First-principles data

Formula & Space group & Case & Method & Theoretical electronic band gap [eV] \\
\hline
tantalum tungsten molybdenum carbide (Ta₂WMoC₄) & Amm2 & under biaxial strain of -3% in the (010) plane & r2SCAN & 0.0 \\